rev-vdW-DF2//r2SCAN+rVV10 gives the etch step (*N)2(*NH)SiF + HBr(g) → (*N)2SiBrF···*NH2 (HBr adding across the Si-N back bond (to *NH)) on β-Si₃N₄(0001) passivated by 6.0 NH₂ and 6.0 NH per nm² (1.50 nm² cell) (remark: not checked against measurements; a proton is already shared or passed in the adsorbed state) an adsorption energy before reaction (negative if bound) of -1.11 eV.